oxygen vacancy with incorporated sulfur near the interface between amorphous HfO₂ and the amorphous In₃GaZn₂O₈ beneath it, within non-crystalline In₃GaZn₂O₈, 0.5 Å from interface no. 1
functional: TASK
remark: one site in one model; a metastable level in HSE06; the glass itself may hold the carrier; includes a wider rearrangement of the stack; the same calculation in HSE06 missed its lab check
ε(+6/+4) − E_VBM, a-In₃GaZn₂O₈: 1.19 eV

zinc-blende GaP (F-43m), interstitial Ga, net spin 0 μB at charge +1 and 1 μB at charge 0
functional: DD-r²SCAN + one-dimensional multiphonon theory with HSE06 coupling
remark: one charge is never the lowest (negative U); one vibration describes it poorly; from an extrapolated curve; other routes probably dominate; such values missed their lab check badly, and real capture can be far faster
electron capture cross-section σn at room temperature via direct multiphonon emission, defect charge q = +1 before capture: 5.6e-16 cm²

splitting of the Zr–N bond of ZrF₃-NH₂ (a molecular model of the oxidised surface of zirconium nitride) on reaction with HCl in water, 3 more waters included explicitly, 1 mol dm⁻³ etchant with its components already associated, metal first takes up the new ligand
functional: r²SCAN-D4/SMD//B3LYP-D4
remark: this method missed its lab check; includes the metal's uptake of water; the metal may hold too few waters
reactant-complex free energy at 25 °C, referenced to the free reactants: -163.0 kJ/mol
Gibbs free energy of the first transition state (Zr-Cl bond formation) relative to the separated reactants at 25 °C: -130.5 kJ/mol
Gibbs free energy of the intermediate (bond intact, new non-water ligand on the metal) relative to the separated reactants at 25 °C: -158.6 kJ/mol
ΔG(TS2, Zr–N cleavage + H transfer) vs. separated reactants at 25 °C: -116.3 kJ/mol
relative Gibbs energy of the post-reaction complex (25 °C, separated reactants as zero): -171.6 kJ/mol

fluorinated MgO(111), with 13.1 F per nm², reaction Mg* + 2 F* + 2 CH4(g) → Mg vacancy + Mg(CH3)2(g) + 2 HF(g) at a top Mg atom (originally bonded to 3 O and 3 F), 1.22 nm² cell
functional: rev-vdW-DF2//r²SCAN+rVV10
remark: r2SCAN+rVV10 missed its lab check on which materials etch
overall reaction energy, normalized per atom removed: 10.41 eV

the gas-phase protolysis Sc(MeCp)3 + HI → Sc(MeCp)2I + MeCpH, MeCpH: 1-methylcyclopentadiene
functional: r²SCAN-D4//ωB97X-D3(BJ)
remark: the same calculation in ωB97M-V missed its lab check on activation energies
activation enthalpy at 298 K relative to the separated reactants on the singlet surface: -9.9 kJ/mol

Si–Si bond cleavage in the SiGe cluster model SiF₃-Si(SiH₃)(GeH₃)₂ by HF₂⁻ in aqueous solution, microsolvated by 3 extra waters, 1 mol/L etchant, associative route
functional: ωB97M-V/SMD//B3LYP-D4
remark: this method missed its lab check; a lower path may exist
contribution of the gas-phase electronic energy to Δ‡G at T = 25 °C: 140.3 kJ/mol
solvation contribution to the Gibbs free energy of activation (implicit solvent, 25 °C): -102.3 kJ/mol
ΔZPE term of the free-energy barrier ΔG‡ at 25 °C: -10.5 kJ/mol
thermal enthalpy correction to ΔG‡ (excluding ZPE) at 25 °C: -4.3 kJ/mol
entropy correction (-TΔS) to the Gibbs activation energy at 25 °C: 8.6 kJ/mol

TaAl3 (I4/mmm), D022 structure, in tension along [101], other stresses relaxed
functional: RPBE
tensile Cauchy stress σ at a strain of 15%: 17.4 GPa
tensile Cauchy stress σ at a strain of 17.5%: 17.0 GPa

Ge-for-Ru substitution in amorphous Ru₈₀P₂₀, unweighted average over sites
functional: RPBE on r²SCAN geometries
remark: not checked against measurements; a learned potential made the glass; sites were chosen for an easy hop of the host's atom
solute–vacancy binding energy for an adjacent Ru vacancy (positive = attraction): 0.30 eV
activation barrier for a jump into an adjacent vacant Ru site: 0.42 eV

gaseous Si(OMe)3(OEt), name: ethoxytrimethoxysilane
functional: binary-encounter-Bethe (BEB) theory on G0W0 levels//ωB97X-D3(BJ)
remark: this method missed its lab check
peak electron-impact total ionization cross section (TICS): 24.4 Å²

amorphous In-Ga-Zn-O (In:Ga:Zn = 2:3:1), O atom (bonded to 1 In and 2 Ga; 2.44 Å from the defect) at an O vacancy holding two H (charge 0; as two H on metals; the missing O was bonded to 1 In and 2 Ga; nearest metals In at 1.9 Å, Ga at 2.0 Å, Ga at 2.5 Å, Ga at 3.2 Å and Ga at 3.6 Å)
functional: HSE06 on r²SCAN geometries
remark: such values missed their lab check; a learned potential made the glass; includes a lasting rearrangement of the glass
¹⁷O QCC (C_Q): 5.04 MHz

Si-I, S_Si–Hᵢ center, ground-state structure at each charge state q
functional: HSE06
change in defect formation energy at -1.5% volumetric strain under hydrostatic deformation, charge state +1, Fermi level at the VBM: 45 meV
change in defect formation energy at +1.5% volumetric strain under hydrostatic deformation, charge state +1, Fermi level at the VBM: -47 meV
E_f(ε) − E_f(0) for charge state q = +1 with EF at the VBM, biaxial strain ε = -2% in the (001) plane, most favorable orientation: 154 meV
E_f(ε) − E_f(0) for charge state q = +1 with EF at the VBM, biaxial strain ε = +2% in the (001) plane, most favorable orientation: 74 meV
ΔE_form (-1% strain, uniaxial stress ∥ [110], q = +1, EF at VBM, most stable orientation): 66 meV
ΔE_form (+1% strain, uniaxial stress ∥ [110], q = +1, EF at VBM, most stable orientation): -6 meV

gas-phase dissociation MnCp(CO)2(PF3)⁺ → Mn(CO)2(PF3)⁺ + Cp
functional: ωB97M-V//ωB97X-D3(BJ)
remark: not checked against measurements; the double hybrid and the other functionals disagree
energy change on dissociation at 0 K: 3.67 eV

O vacancy with added N near the amorphous HfO₂/amorphous SiO₂ interface (model 2), within non-crystalline HfO₂, 1.0 Å from interface no. 1
functional: HSE06
remark: one site in one model; a metastable level; this method missed its lab check
ε(+2/+1) − E_VBM, a-HfO₂: 2.47 eV
ε(+1/0) − E_VBM, a-HfO₂: 1.47 eV

ZrSiO₄ (#141), N_O, charge +2, spin 1/2, about C1 symmetry, nucleus: O with 1 N at 1.40 Å, 1 Si at 1.78 Å and 2 Zr at 2.45 to 2.53 Å, 1.4 Å from the atom with the most spin
functional: HSE06
remark: a lower, rearranged state exists
isotropic ¹⁷O hyperfine constant A_iso: -17.0 MHz
¹⁷O anisotropic hfi parameter (A∥ − a)/2: -15.3 MHz
¹⁷O quadrupole coupling constant: -12.8 MHz
EFG asymmetry (Vxx − Vyy)/Vzz: 0.56
spin density integrated over the atom's Voronoi cell: 0.074 electrons
Ns↑ − Ns↓ in the atom's PAW sphere: 0.002 electrons

diffusion of the interstitial B in bulk C54 TiSi2
functional: RPBE
remark: the same calculation in r2SCAN missed its lab check
migration energy barrier: 1.60 eV

2H-WSe₂, Cl_Se–N_Se center, 2H polytype, at the measured lattice, charge 0, C3v symmetry, atom: the defect's N, with 3 W as neighbours
functional: r2SCAN
Einstein wavenumber ν̃_E in the stiffest direction with the remaining atoms held fixed: 605 cm⁻¹
second-highest vibrational wavenumber from the single-atom partial Hessian (all other atoms frozen): 601 cm⁻¹
Einstein wavenumber along the softest principal axis (all other atoms fixed): 553 cm⁻¹

an extra Sb atom in amorphous Ta50Si20N30, relaxed from the largest voids, mean over sites
functional: PBEsol on r²SCAN geometries
remark: not checked against measurements; a learned potential made the glass; an estimate, as the glass settled further at some sites
dissolution energy relative to bulk Sb: 1.62 eV

wurtzite AlN (#186), Sc_Al–V_Al center, spin-polarized, total moment 2 μB at charge state +1 and 3 μB at charge state 0, not the lowest-energy structure but a metastable one at charge state 0
functional: r²SCAN + one-dimensional multiphonon theory with HSE06 coupling
remark: the spin is unsure; may be a broken-symmetry spin state; the pair isn't bound at some charges; such values missed their lab check badly, and real capture can be far faster
direct multiphonon hole capture cross-section at room temperature, charge state 0: 1.4e-15 cm²

θ-Al2O3 (C2/m), Hf on Al's site next to interstitial H, charge -1, spin 1/2, on the Al site with 6 O at a mean 1.93 Å, about Cs symmetry, nucleus: O with 3 Al at 1.79 Å, 3.27 Å from the atom with the most spin
functional: PBEsol on HSE06 geometries
isotropic ¹⁷O hyperfine constant A_iso: -6.52 MHz
¹⁷O anisotropic hfi parameter (A∥ − a)/2: -1.66 MHz
¹⁷O quadrupole coupling constant: 2.73 MHz
spin density integrated over the atom's Voronoi cell: 0.010 electrons

Re5 cluster adsorbed on monolayer WS₂, adsorption only, no surface reaction
functional: r²SCAN+rVV10
remark: this method missed its lab check
ΔE(upright or heaped − flat-lying): -2.24 eV

NH₃(ads) → NH₂(ads) + H(ads) on Rh(111) with 1.3 nm⁻² of preadsorbed hexafluoroacetylacetonate, 1.57 nm² cell, hfac: hexafluoroacetylacetonate
functional: optB88-vdW//rev-vdW-DF2
remark: not checked against measurements
reaction energy for separately adsorbed reactants and products: 0.52 eV

adsorbate-free hexagonal La₂O₃(0001), band of the antisymmetric N-C stretch of CH3 bonded to N (mixed with the rock of CH3 bonded to N; one mode per cell) at the reacting site after the step SiMe3(NMe2) → SiMe3* + NMe2*, 1.2 nm² supercell
functional: PBEsol
remark: not checked against measurements; the product may have lower forms; rough, from few k-points
IR intensity per cell summed over both in-plane directions: 120 km/mol

zinc-blende GeSi (#216), Pᵢ, ordered host, defect in charge state -1, excluding free-carrier scattering
functional: r²SCAN + T-matrix and Boltzmann transport
remark: this method missed its lab check on dopants that give free carriers; rough, as it's largely extrapolated to long waves; the real, disordered material conducts heat much less well
300 K lattice thermal conductivity at a defect density of 1E21 cm-3: 8.33 W m⁻¹ K⁻¹

gas-phase dissociative electron attachment e⁻ + CoFCl(tmeda) → CoFCl⁻ + tmeda, tmeda: tetramethylethylenediamine
functional: B2GP-PLYP-D3(BJ)//ωB97X-D3(BJ)
remark: not checked against measurements; spin-contaminated
thermodynamic threshold (T = 0 K): 0.29 eV

low-density amorphous InGaZnO₄ (4.75 g/cm³), Zn atom (bonded to 3 O; 3.60 Å from the defect) at an O vacancy with one H 3.0 Å away (charge -1; as H on metal; the missing O was bonded to 2 In and 1 Zn; the metals nearest to the vacant site are In at 1.4 Å, In at 2.4 Å, Zn at 2.6 Å, Ga at 3.1 Å and In at 3.7 Å)
functional: r2SCAN
remark: not checked against measurements; a learned potential made the glass; metals trap two of the electrons, and in HSE06 such forms are almost never as stable as charge +1; without the cell's charged background, about 0.2 eV higher per unit of positive charge; with the core hole its sign may differ
initial-state Zn 1s binding energy relative to the average for zinc in the defect-free film: 0.12 eV
initial-state chemical shift of the Zn 1s XPS binding energy from the same atom's defect-free value: 0.03 eV

Si vacancy with added 2 H near the interface of pseudomorphic Si0.75Ge0.25 on Si(001), depth in Si₀.₇₅Ge₀.₂₅ = 3.4 Å, relative to interface 1
functional: TASK
remark: one site in one model; one charge is only metastable; the same calculation in HSE06 missed its lab check
-1/-2 trap level above the Si₀.₇₅Ge₀.₂₅ valence band edge: 1.07 eV

amorphous In-Ga-Zn-O (In:Ga:Zn = 1:3:2), O atom (bonded to 1 In, 1 Ga and 1 Zn; 3.94 Å from the defect) at an O vacancy (charge +2; the missing O was bonded to 2 Ga; nearest metals Ga at 1.6 Å, Ga at 2.7 Å, Zn at 2.8 Å, Ga at 3.1 Å and In at 3.5 Å)
functional: HSE06 on r²SCAN geometries
remark: such values missed their lab check; a learned potential made the glass; includes a lasting rearrangement of the glass
¹⁷O QCC (C_Q): -4.45 MHz

(0001)-oriented wurtzite Al₀.₆₇Sc₀.₃₃N between shorted (111)-oriented platinum electrodes, 8 cation planes thick, ordered alloy with zigzag chains of the rarer cation, fcc Pt strained to fit the film, abrupt single-domain model, polarized from bottom to top, with one added N atom in the layer of cation plane 6 from the bottom, one per 55 Å², neutral cell, planes counted from the interface that the polarization points away from
functional: r²SCAN+rVV10
remark: not checked against measurements
local cation–anion polar displacement normal to the interface at cation plane 1: 0.45 Å
local cation–anion polar displacement normal to the interface at cation plane 2: 0.53 Å
local cation–anion polar displacement normal to the interface at cation plane 3: 0.52 Å
local cation–anion polar displacement normal to the interface at cation plane 4: 0.51 Å
local cation–anion polar displacement normal to the interface at cation plane 5: 0.51 Å
local cation–anion polar displacement normal to the interface at cation plane 6: 0.64 Å

the aqueous cleavage of the Ge-O bond of Ge(OH)3-OSiH3 (a cluster model of SiGe's oxide) by OH⁻, 1 further explicit water, etchant at 1 mol/L, associative path
functional: r²SCAN-D4/SMD//B3LYP-D4
remark: this method missed its lab check; with so few waters the barrier may be far off
maximum Gibbs energy rise from the reactants or any minimum to a later transition state at 25 °C: 27.7 kJ/mol
log10 of the Eyring rate constant per bond (s⁻¹) at 25 °C and 1 M etchant: 7.9

the reaction CH3NH2* → CH2NH2* + H* on Si-terminated Mo5Si3(110)
functional: harmonic transition-state theory on rev-vdW-DF2
remark: this method missed its lab check on barriers
log10 of the forward rate constant in s⁻¹ at 200 °C: 3.7
log10 of the forward rate constant in s⁻¹ at 300 °C: 5.2
log10 of the forward rate constant in s⁻¹ at 400 °C: 6.2
log10(k_rev/s⁻¹) at 300 °C, per site at unit coverages: 3.0
log10 of the reaction probability per gas-surface collision at 300 °C: -2.7

SiMe3(NMe2) adsorbed on Cu(100), with half a layer of Cl in fourfold hollows (c(2×2)), coverage 0.99 per nm², intact
functional: r²SCAN+rVV10
adsorption-induced deformation energy of the surface: 0.00 eV
molecular deformation energy on adsorption: 0.02 eV
interaction term of the adsorption energy, with adsorbate and surface in their deformed geometries: -0.59 eV
adsorption energy contribution from nonlocal vdW correlation: -0.43 eV

aqueous cleavage of the Sn-O bond of Sn(OH)3-OIn(OH)2(H2O) (a cluster model of an oxide of In, Ga, Zn or Sn, such as IGZO or ITO) by water, hydrolyzed in pure water, 3 more waters included explicitly
functional: PBE0-D3(BJ)/SMD//B3LYP-D4
remark: this method missed its lab check; the metal has fewer neighbors than in many solids, so may react far more easily than its film; the metal may hold too few waters; ωB97M-V's barriers on metals are below measured ones; forms with a further bridge, which can be much lower, were left out
maximum Gibbs energy rise from the reactants or any minimum to a later transition state at 25 °C: 47.3 kJ/mol
lg(k/s⁻¹) per bond from Eyring theory in pure H2O at 25 °C: 4.5